Compound, System, Functional, Remark, Result
hydrolytic Si–N scission by the acid H3O⁺(aq) in a Si(NHSiH3)(OH)2-NHSiH3 cluster representing silicon nitride, "explicit solvation by 3 further H2O, 1 mol dm⁻³ etchant, by an associative mechanism", PBE0-D3(BJ)/SMD//B3LYP-D4, this method missed its lab check, "Gibbs free energy of the reactant complex relative to the separated reactants at 25 °C 16.9 kJ mol⁻¹; ΔG‡(TS1) vs. separated reactants (Si–O formation, 25 °C) 45.2 kJ mol⁻¹; ΔG for forming the first intermediate, an adduct, from the separate reactants at 25 °C 31.9 kJ mol⁻¹; Gibbs free energy of the second intermediate (adduct) relative to the separated reactants at 25 °C 42.7 kJ mol⁻¹; Gibbs free energy of the third intermediate (adduct) relative to the separated reactants at 25 °C -0.9 kJ mol⁻¹; Gibbs energy ΔG of the post-reactive complex relative to the reactants at infinite separation (25 °C) -29.4 kJ mol⁻¹"
the aqueous cleavage of the Si-Ge bond of SiH(GeH3)(OH)-GeH3 (a cluster model of SiGe) by water, "3 further explicit waters, in pure water, direct path with no adduct", LC-ωPBE-D3(BJ)/SMD//B3LYP-D4, this method missed its lab check, "Gibbs free energy of the reactant complex relative to the separated reactants at 25 °C 9.8 kJ mol⁻¹; free energy of TS1 with respect to the isolated reactants at 25 °C (Si–O bond forming, Si–Ge bond breaking, hydrogen transfer) 98.1 kJ mol⁻¹; intermediate free energy referenced to the free reactants (bond broken, entering group bonded to the centre, 25 °C) 82.6 kJ mol⁻¹; Gibbs energy ΔG of the post-reactive complex relative to the reactants at infinite separation (25 °C) -64.5 kJ mol⁻¹"
aqueous-phase F⁻ attack that cleaves the Si–N bond of the SiN_x model cluster Si(OH)3-NHSiH3, "explicit solvation by 3 further H2O, 1 mol dm⁻³ etchant, by an associative mechanism", ωB97M-V/SMD//B3LYP-D4, this method missed its lab check, "Gibbs free energy of the reactant complex relative to the separated reactants at 25 °C 13.2 kJ mol⁻¹; ΔG‡(TS1) vs. separated reactants (Si–F formation, 25 °C) 38.5 kJ mol⁻¹; ΔG for forming the first intermediate, an adduct, from the separate reactants at 25 °C 27.8 kJ mol⁻¹; relative free energy of the second transition structure (H transfer) at 25 °C, with the sum of the isolated reactants set to zero 64.8 kJ mol⁻¹; Gibbs free energy of the second intermediate (adduct) relative to the separated reactants at 25 °C 60.4 kJ mol⁻¹; Gibbs free energy of the third intermediate (adduct) relative to the separated reactants at 25 °C 39.7 kJ mol⁻¹"
the aqueous cleavage of the B-N bond of B(NH2)(OH)-NHB(NH2)2 (a cluster model of boron nitride) by acid hydrolysis with H3O⁺, "3 further explicit waters, etchant at 1 mol/L, associative path", ωB97M-V/SMD//B3LYP-D4, this method missed its lab check, "Gibbs free energy of the reactant complex relative to the separated reactants at 25 °C -6.8 kJ mol⁻¹; ΔG‡(TS1) vs. separated reactants (B–O formation, 25 °C) 16.7 kJ mol⁻¹; ΔG for forming the first intermediate, an adduct, from the separate reactants at 25 °C 3.4 kJ mol⁻¹; Gibbs free energy of TS2 (2 H transfers) relative to the separated reactants at 25 °C 9.0 kJ mol⁻¹; Gibbs free energy of the second intermediate (adduct) relative to the separated reactants at 25 °C -29.6 kJ mol⁻¹; Gibbs free energy change at 25 °C from the separated reactants to the third transition state (3 H transfers) 16.2 kJ mol⁻¹"
cleavage of the Si–Cl bond in Si(OH)3-Cl by aqueous HF, "direct mechanism with no adduct intermediate, 3 additional explicit waters, etchant concentration 1 mol/L", ωB97M-V/C-PCM//B3LYP-D4, this method missed its lab check, "Gibbs free energy of the reactant complex relative to the separated reactants at 25 °C 20.4 kJ mol⁻¹; G_rel of the TS (Si–F formation + Si–Cl scission + 2 H transfers, 25 °C, zero at isolated reactants) 50.7 kJ mol⁻¹; Gibbs energy ΔG of the post-reactive complex relative to the reactants at infinite separation (25 °C) -28.7 kJ mol⁻¹"
aqueous Ge-O scission with F⁻ as the etching species (Ge(OH)F2-OGe(OH)3 cluster for GeO2), "explicit solvation by 3 further H2O, 1 mol dm⁻³ etchant, by an associative mechanism", ωB97M-V/SMD//B3LYP-D4, this method missed its lab check, "Gibbs free energy of the reactant complex relative to the separated reactants at 25 °C 5.0 kJ mol⁻¹; ΔG for forming the first intermediate, an adduct, from the separate reactants at 25 °C -40.6 kJ mol⁻¹; Gibbs energy at 25 °C of the second transition state, where the germanium–oxygen bond forms, referenced to infinitely separated reactants -31.0 kJ mol⁻¹; Gibbs free energy of the second intermediate (adduct) relative to the separated reactants at 25 °C -42.6 kJ mol⁻¹; Gibbs free energy change at 25 °C from the separated reactants to the third transition state (3 H transfers) -15.2 kJ mol⁻¹; Gibbs free energy of the third intermediate (adduct) relative to the separated reactants at 25 °C -30.6 kJ mol⁻¹"
the aqueous cleavage of the Si-O bond of Si(OH)2-O in the ring Si(OH)2O(SiH2O)2 (a cluster model of strained SiO2) by acid hydrolysis with H3O⁺, "3 further explicit waters, etchant at 1 mol/L, associative path", ωB97M-V/C-PCM//B3LYP-D4, "this method missed its lab check; probably too high, as the hydronium must stay beside the bond", "Gibbs free energy of the reactant complex relative to the separated reactants at 25 °C 35.2 kJ mol⁻¹; ΔG for forming the first intermediate, an adduct, from the separate reactants at 25 °C 78.2 kJ mol⁻¹; Gibbs free energy of the second intermediate (adduct) relative to the separated reactants at 25 °C 92.1 kJ mol⁻¹; Gibbs energy ΔG of the post-reactive complex relative to the reactants at infinite separation (25 °C) 39.4 kJ mol⁻¹"
HF2⁻ attack on a GeCl2(OH)-OGeH3 cluster representing GeO2 with Ge–O bond rupture in aqueous medium, "explicit solvation by 3 further H2O, 1 mol dm⁻³ etchant, by an associative mechanism", PBE0-D3(BJ)/SMD//B3LYP-D4, this method missed its lab check, "Gibbs free energy of the reactant complex relative to the separated reactants at 25 °C 16.7 kJ mol⁻¹; ΔG‡(TS1) vs. separated reactants (Ge–F formation, 25 °C) 40.3 kJ mol⁻¹; ΔG for forming the first intermediate, an adduct, from the separate reactants at 25 °C 1.8 kJ mol⁻¹; Gibbs free energy of TS2 (Ge–F bond formation and 3 H transfers) relative to the separated reactants at 25 °C 38.1 kJ mol⁻¹; Gibbs free energy of the second intermediate (adduct) relative to the separated reactants at 25 °C 0.0 kJ mol⁻¹; free energy at 25 °C of the third activated complex (cleavage of the Ge-O bond) with the separated reactants taken as zero 26.6 kJ mol⁻¹"
Si–N bond scission by NH4⁺/HF2⁻ in water for the Si(OH)3-NHSiH3 cluster model of silicon nitride, "associative mechanism, 3 additional explicit waters, preformed etchant complex at 1 mol/L", ωB97M-V/SMD//B3LYP-D4, this method missed its lab check, "Gibbs free energy of the reactant complex relative to the separated reactants at 25 °C 8.4 kJ mol⁻¹; ΔG‡(TS1) vs. separated reactants (Si–F formation, 25 °C) 47.5 kJ mol⁻¹; ΔG for forming the first intermediate, an adduct, from the separate reactants at 25 °C 27.0 kJ mol⁻¹; relative free energy of the second transition structure (H transfer) at 25 °C, with the sum of the isolated reactants set to zero 45.5 kJ mol⁻¹; Gibbs free energy of the second intermediate (adduct) relative to the separated reactants at 25 °C 0.5 kJ mol⁻¹; Gibbs energy ΔG of the post-reactive complex relative to the reactants at infinite separation (25 °C) -23.6 kJ mol⁻¹"
aqueous oxidation of the Si-H bond of SiH(SiH3)2-H (a cluster model of silicon) by H2O2 with HCl, "extra explicit H2O: 3, etchant: 1 M and preassociated, oxidation: single-step", r2SCAN-D4/SMD//B3LYP-D4, this method missed its lab check, "Gibbs free energy of the reactant complex relative to the separated reactants at 25 °C 32.3 kJ mol⁻¹; Gibbs energy of the transition state relative to the separated reactants (Si-O forms, H-O forms, Si-H breaks, O-O breaks and H transfer, 25 °C) 86.3 kJ/mol; Gibbs energy ΔG of the post-reactive complex relative to the reactants at infinite separation (25 °C) -395.6 kJ mol⁻¹"
Si–Si bond scission in Si(SiH3)2(OH)-SiH3 (Si cluster model) by aqueous F⁻ in the presence of NH4⁺, "associative mechanism, 3 additional explicit waters, preformed etchant complex at 1 mol/L", ωB97M-V/SMD//B3LYP-D4, this method missed its lab check, "Gibbs free energy of the reactant complex relative to the separated reactants at 25 °C 19.6 kJ mol⁻¹; ΔG‡(TS1) vs. separated reactants (Si–F formation, 25 °C) 47.8 kJ mol⁻¹; ΔG for forming the first intermediate, an adduct, from the separate reactants at 25 °C 34.8 kJ mol⁻¹; ΔG(IM2) relative to isolated reactants (bond cleaved, new group on central atom, T = 25 °C) 63.7 kJ mol⁻¹; Gibbs energy ΔG of the post-reactive complex relative to the reactants at infinite separation (25 °C) -64.4 kJ mol⁻¹"
"SiF3–OSi(OH)2F + H2O (aqueous Si–O cleavage, SiO2 cluster model)", "+3 explicit H2O, pure H2O, associative", ωB97M-V/C-PCM//B3LYP-D4, this method missed its lab check, "Gibbs free energy of the reactant complex relative to the separated reactants at 25 °C 7.5 kJ mol⁻¹; ΔG‡(TS1) vs. separated reactants (Si–O formation, 25 °C) 18.1 kJ mol⁻¹; ΔG for forming the first intermediate, an adduct, from the separate reactants at 25 °C 7.0 kJ mol⁻¹; relative free energy of the second transition structure (H transfer) at 25 °C, with the sum of the isolated reactants set to zero 13.0 kJ mol⁻¹; Gibbs free energy of the second intermediate (adduct) relative to the separated reactants at 25 °C 16.4 kJ mol⁻¹; Gibbs free energy of the third intermediate (adduct) relative to the separated reactants at 25 °C 27.2 kJ mol⁻¹"
aqueous cleavage of the Sn-O bond of Sn(CH3)(OH)2-OSn(OH)2CH3 (a cluster model of a tin-oxo resist) by water (helped by NH3), "3 extra explicit H2O, [etchant] = 1 M, hydrolysis pathway", PBE0-D3(BJ)/SMD//B3LYP-D4, "this method missed its lab check; includes the metal's uptake of water; the metal may hold too few waters; forms with a further bridge, which can be much lower, were left out", Gibbs free energy of the reactant complex relative to the separated reactants at 25 °C -14.7 kJ mol⁻¹; Gibbs energy ΔG of the post-reactive complex relative to the reactants at infinite separation (25 °C) -13.1 kJ mol⁻¹
"aqueous cleavage of the In-O bond of In(OH)2(H2O)-OZn(OH)(H2O)2 (a cluster model of an oxide of In, Ga, Zn or Sn, such as IGZO or ITO) by acid hydrolysis with H3O⁺", "3 extra explicit H2O, [etchant] = 1 M, hydrolysis pathway", r2SCAN-D4/SMD//B3LYP-D4, "this method missed its lab check; includes the metal's uptake of water; the metal may hold too few waters; forms with a further bridge, which can be much lower, were left out", Gibbs free energy of the reactant complex relative to the separated reactants at 25 °C -51.3 kJ mol⁻¹; ΔG(separated reactants → TS) at 25 °C for In–O rupture -5.8 kJ mol⁻¹; Gibbs energy ΔG of the post-reactive complex relative to the reactants at infinite separation (25 °C) -28.1 kJ mol⁻¹
the aqueous cleavage of the B-O bond of [B(OH)3-OSiH3]⁻ (a cluster model of borosilicate glass) by HF with H3O⁺, "3 further explicit waters, etchant at 1 mol/L, its parts already together, dissociative path", LC-ωPBE-D3(BJ)/SMD//B3LYP-D4, this method missed its lab check, "Gibbs free energy of the reactant complex relative to the separated reactants at 25 °C -31.5 kJ mol⁻¹; Gibbs energy of the first transition state relative to the separated reactants (B-O breaks, 25 °C) -4.1 kJ/mol; free energy of the bond-cleaved intermediate (no replacement group bound) with respect to the isolated reactants at 25 °C -41.8 kJ mol⁻¹; ΔG(TS2, B–F formation + H transfer) vs. separated reactants at 25 °C -6.8 kJ mol⁻¹; Gibbs energy ΔG of the post-reactive complex relative to the reactants at infinite separation (25 °C) -40.6 kJ mol⁻¹"
Si–N bond scission by aqueous HF/CH3COOH in the SiN_x model cluster Si(NH2)3-N(SiH3)2, "associative mechanism, 3 additional explicit waters, preformed etchant complex at 1 mol/L", ωB97M-V/SMD//B3LYP-D4, this method missed its lab check, "Gibbs free energy of the reactant complex relative to the separated reactants at 25 °C -5.8 kJ mol⁻¹; ΔG‡(TS1) vs. separated reactants (Si–F formation, 25 °C) 3.9 kJ mol⁻¹; ΔG for forming the first intermediate, an adduct, from the separate reactants at 25 °C -47.0 kJ mol⁻¹; Gibbs free energy of the second intermediate (adduct) relative to the separated reactants at 25 °C -62.4 kJ mol⁻¹; relative Gibbs energy of the third transition state (Si-O bond formation, 25 °C, separated reactants = 0) -37.4 kJ mol⁻¹; Gibbs free energy of the third intermediate (adduct) relative to the separated reactants at 25 °C -52.7 kJ mol⁻¹"
aqueous cleavage of the Si-O bond of Si(CH3)3-OSi(OH)3 (a cluster model of a silylated oxide or low-k film) by HCl, "1 M pre-complexed etchant, +3 explicit H2O, direct reaction, no adduct formed", LC-ωPBE-D3(BJ)/SMD//B3LYP-D4, this method missed its lab check, "Gibbs free energy of the reactant complex relative to the separated reactants at 25 °C 12.1 kJ mol⁻¹; ΔG_TS vs. isolated reactants (Si–Cl formation + Si–O scission + H transfer, T = 25 °C) 104.3 kJ mol⁻¹; Gibbs energy ΔG of the post-reactive complex relative to the reactants at infinite separation (25 °C) 45.9 kJ mol⁻¹"
aqueous cleavage of the Si-N bond of Si(OPO(OH)2)(OH)2-NHSiH3 (a cluster model of nitride in phosphoric acid) by water, "+3 explicit H2O, pure H2O, associative", PBE0-D3(BJ)/SMD//B3LYP-D4, this method missed its lab check, "Gibbs free energy of the reactant complex relative to the separated reactants at 25 °C -34.1 kJ mol⁻¹; ΔG‡(TS1) vs. separated reactants (Si–O formation, 25 °C) 6.2 kJ mol⁻¹; ΔG for forming the first intermediate, an adduct, from the separate reactants at 25 °C -1.2 kJ mol⁻¹; Gibbs free energy of the second intermediate (adduct) relative to the separated reactants at 25 °C -31.4 kJ mol⁻¹; free energy at 25 °C of the third activated complex (cleavage of the Si-N bond) with the separated reactants taken as zero -12.4 kJ mol⁻¹; Gibbs energy ΔG of the post-reactive complex relative to the reactants at infinite separation (25 °C) -69.8 kJ mol⁻¹"
aqueous cleavage of the Ge-H bond of GeH(GeH3)2-H (a cluster model of germanium) by water (helped by HF), "direct mechanism with no adduct intermediate, 3 additional explicit waters, etchant concentration 1 mol/L", PBE0-D3(BJ)/SMD//B3LYP-D4, this method missed its lab check, "Gibbs free energy of the reactant complex relative to the separated reactants at 25 °C 24.0 kJ mol⁻¹; Gibbs free energy of activation for Ge–O bond formation, Ge–H bond cleavage and H transfer at 25 °C relative to the separated reactants 151.9 kJ mol⁻¹; Gibbs energy ΔG of the post-reactive complex relative to the reactants at infinite separation (25 °C) 26.9 kJ mol⁻¹"
aqueous Si-N scission with F⁻ as the etching species (Si(NH2)3-NHSi(CH3)3 cluster for SiCN), "explicit solvation by 3 further H2O, 1 mol dm⁻³ etchant, by an associative mechanism", r2SCAN-D4/SMD//B3LYP-D4, this method missed its lab check, "Gibbs free energy of the reactant complex relative to the separated reactants at 25 °C 20.4 kJ mol⁻¹; ΔG‡(TS1) vs. separated reactants (Si–F formation, 25 °C) 66.0 kJ mol⁻¹; ΔG for forming the first intermediate, an adduct, from the separate reactants at 25 °C 43.6 kJ mol⁻¹; relative free energy of the second transition structure (H transfer) at 25 °C, with the sum of the isolated reactants set to zero 63.5 kJ mol⁻¹; Gibbs free energy of the second intermediate (adduct) relative to the separated reactants at 25 °C 59.1 kJ mol⁻¹; free energy at 25 °C of the third activated complex (cleavage of the Si-N bond) with the separated reactants taken as zero 71.0 kJ mol⁻¹"
aqueous-phase scission by HF of the Ga–O linkage in the [Ga(OH)3–OSi(OH)3]⁻ cluster representing a silicate of gallium, "3 extra explicit H2O, [etchant] = 1 M, incoming ligand coordinates to the metal first", PBE0-D3(BJ)/SMD//B3LYP-D4, "this method missed its lab check; includes the metal's uptake of water; the metal may hold too few waters; forms with a further bridge, which can be much lower, were left out", "Gibbs free energy of the reactant complex relative to the separated reactants at 25 °C -13.0 kJ mol⁻¹; ΔG‡(TS1) vs. separated reactants (Ga–F formation, 25 °C) 18.4 kJ mol⁻¹; G_rel of the 1st intermediate (intact bond, new metal-bound group other than H2O, T = 25 °C, referenced to separated reactants) -27.3 kJ mol⁻¹; Gibbs free energy of TS2 (2 H transfers) relative to the separated reactants at 25 °C 28.8 kJ mol⁻¹; relative Gibbs energy ΔG of INT2 (bond uncleaved, incoming non-water group bound to the metal, 25 °C, separated reactants as zero) 5.6 kJ mol⁻¹; Gibbs energy ΔG of the post-reactive complex relative to the reactants at infinite separation (25 °C) -14.3 kJ mol⁻¹"
aqueous-phase scission of the Si–Si bond in SiH3-SiH3 (a molecular model of silicon) by HCl, "1 M pre-complexed etchant, +3 explicit H2O, direct reaction, no adduct formed", ωB97M-V/SMD//B3LYP-D4, this method missed its lab check, "Gibbs free energy of the reactant complex relative to the separated reactants at 25 °C 27.9 kJ mol⁻¹; Gibbs energy of the transition state relative to the separated reactants (Si-Cl forms, Si-Si breaks and H transfer, 25 °C) 131.4 kJ/mol"
Ge–Ge bond cleavage by water in the Ge cluster model Ge(GeH3)(OH)2-GeH3 in the aqueous phase, "+3 explicit H2O, pure H2O, associative", LC-ωPBE-D3(BJ)/SMD//B3LYP-D4, this method missed its lab check, "Gibbs free energy of the reactant complex relative to the separated reactants at 25 °C 8.0 kJ mol⁻¹; ΔG for forming the first intermediate, an adduct, from the separate reactants at 25 °C 108.4 kJ mol⁻¹; ΔG‡ of TS2 (Ge–Ge scission, 25 °C) measured from the separated reactants 149.9 kJ mol⁻¹; ΔG(IM2) relative to isolated reactants (bond cleaved, new group on central atom, T = 25 °C) 144.7 kJ mol⁻¹; Gibbs energy ΔG of the post-reactive complex relative to the reactants at infinite separation (25 °C) 5.5 kJ mol⁻¹"
Ge-Ge bond cleavage by F⁻ in the germanium cluster model GeHF2-GeH3 in water, "explicit solvation by 3 further H2O, 1 mol dm⁻³ etchant, by an associative mechanism", LC-ωPBE-D3(BJ)/SMD//B3LYP-D4, this method missed its lab check, "Gibbs free energy of the reactant complex relative to the separated reactants at 25 °C 42.3 kJ mol⁻¹; ΔG for forming the first intermediate, an adduct, from the separate reactants at 25 °C 14.2 kJ mol⁻¹; Gibbs energy at 25 °C of the second transition state, where the germanium–oxygen bond forms, referenced to infinitely separated reactants 73.6 kJ mol⁻¹; Gibbs free energy of the second intermediate (adduct) relative to the separated reactants at 25 °C 68.6 kJ mol⁻¹; Gibbs energy of the third transition state relative to the separated reactants (Ge-Ge breaks, 25 °C) 147.8 kJ/mol; relative free energy ΔG of the bond-cleaved intermediate Int3 bearing a new group on the centre at 25 °C (separated reactants taken as zero) 132.5 kJ mol⁻¹"